Crystal & Symmetry & Method & Result \\
\hline
La$_2$InCu & #225 & r2SCAN+SOC & volume 28.4 Å³ per atom \\
CoNi$_2$ & #69 & GGA-PBEsol & magnetic moment per atom 0.96 μB/atom \\